Computed values

PBEsol gives a neutral Li antisite on the Cd site (site 3 of 3) in RbLiCd3O4 (#8) (27 atoms/cell) (remark: doubtful: the moment doesn't fit the electron count, so bands are partly filled on this k-mesh) a net spin magnetic moment per cell of 0.843 Bohr magnetons and a largest atomic spin magnetic moment of 0.110 Bohr magnetons.
r2SCAN predicts that Si incorporated on the As sublattice in YFe4As2 (#136) (1 out of 8) (remark: doubtful) has a net spin magnetic moment per cell of 42.65 Bohr magnetons.
TM gives Re incorporated on the Zn sublattice in sphalerite (ZnS) (x_Re = 12.5%) a net spin magnetic moment per cell of 0.984 Bohr magnetons and a largest atomic spin magnetic moment of 0.555 Bohr magnetons.
PBEsol gives Cl substituting for O (next to 3 Ca and 3 Cd) in Ca2CdO3 (P-3m1) (1 in 12) (remark: doubtful: the moment doesn't fit the electron count, so bands are partly filled on this k-mesh) a net spin magnetic moment per cell of 0.550 Bohr magnetons and a largest atomic spin magnetic moment of 0.061 Bohr magnetons.